Calculated properties

compound & system & method & remark & log10(θ) at adsorption-desorption equilibrium for the intact molecule, 250 °C, reactions ignored \\
\hline
SiOCH model surface of methylated a-SiO2 (2.8 Si-CH3/nm², 1.4 OH/nm²) & tricarbonyl(2,3-dimethylbutadiene)ruthenium adsorbed, A = 1.45 nm², P = 10 Pa & transition-state theory on r²SCAN+rVV10 & not checked against measurements; one patch of a glass that a learned potential made; the slab may have a lower form & -8.9 \\